Computed values

Ta/N co-substituted tetragonal ZrO2 of space group P42/nmc, with Ta on 6.25% of cation sites and N on 3.12% of anion sites, σ = 0, single SQS configuration, Zr30Ta2O62N2 by r2SCAN+rVV10 (remark: this method missed its lab check) -> energy relative to the polar Pca21 phase 28.5 meV per formula unit
non-polar orthorhombic (Pbcn) HfO2 with Y on 6.25% of the cation sites and V on 6.25% of the cation sites, stress-free, one quasi-random Hf28Y2V2O64 cell by LDA (remark: not checked against measurements) -> energy relative to the polar Pca21 phase 87.0 meV per formula unit
antipolar ZrO2 (orthorhombic, Pbca, No. 61) with site occupancies of 3.12% Sc (cation) and 1.56% Cl (anion), σ = 0, single SQS configuration, Zr31ScO63Cl by PBEsol (remark: not checked against measurements) -> energy relative to the polar Pca21 phase -12.2 meV per formula unit
monoclinic P21/c HfO2 co-doped with Mg (6.25%) and W (6.25%) on the cation sublattice, σ = 0, single SQS configuration, Hf28Mg2W2O64 by r2SCAN+rVV10 (remark: not checked against measurements) -> energy relative to the polar Pca21 phase -38.8 meV per formula unit
antipolar orthorhombic (Pbca) ZrO2 co-doped with 3.12 cat.% Ca and 3.12 cat.% W, σ = 0, single SQS configuration, Zr30CaWO64 by r2SCAN+rVV10 (remark: not checked against measurements) -> energy relative to the polar Pca21 phase -14.8 meV per formula unit
antipolar orthorhombic (Pbca) Hf0.5Zr0.5O2 with Se on 3.12% of the anion sites, stress-free, one quasi-random Hf16Zr16O62Se2 cell by LDA (remark: not checked against measurements) -> energy relative to the polar Pca21 phase -18.8 meV per formula unit
monoclinic (P21/c) ZrO2 with Tm on 12.5% of the cation sites and compensating vacancies on 3.12% of the O sites, stress-free, one quasi-random Zr28Tm4O62 cell by LDA (remark: not checked against measurements) -> energy relative to the polar Pca21 phase -17.3 meV per formula unit
antipolar orthorhombic (Pbca) ZrO2 with K on 6.25% of the cation sites and compensating vacancies on 4.69% of the O sites, stress-free, one quasi-random Zr30K2O61 cell by r²SCAN (remark: not checked against measurements; a more distorted form of the stress-free polar phase is lower) -> energy relative to the polar Pca21 phase -20.8 meV per formula unit
antipolar Hf0.5Zr0.5O2 (orthorhombic, Pbca, No. 61) with site occupancies of 3.12% La (cation) and 1.56% F (anion), σ = 0, single SQS configuration, Zr16Hf15LaO63F by r2SCAN+rVV10 (remark: not checked against measurements) -> energy relative to the polar Pca21 phase -15.6 meV per formula unit
P21/c Hf0.25Zr0.75O2 with 6.25% of the cations replaced by La, charge-balanced by O vacancies at 1.56% site concentration, σ = 0, single SQS configuration, Zr23Hf7La2O63 by PBEsol (remark: not checked against measurements) -> energy relative to the polar Pca21 phase -28.7 meV per formula unit
t-phase Hf0.5Zr0.5O2 (P42/nmc) anion-doped with Se on 6.25% of the anion sublattice, σ = 0, single SQS configuration, Hf16Zr16O60Se4 by PBEsol (remark: the same calculation in r2SCAN+rVV10 missed its lab check; the tetragonal cell is distorted, and is tetragonal only on average) -> energy relative to the polar Pca21 phase 36.4 meV per formula unit
Ge-substituted Hf0.75Zr0.25O2 (monoclinic, P21/c) with a Ge cation fraction of 6.25%, σ = 0, single SQS configuration, Hf23Zr7Ge2O64 by PBEsol (remark: not checked against measurements) -> energy relative to the polar Pca21 phase -53.2 meV per formula unit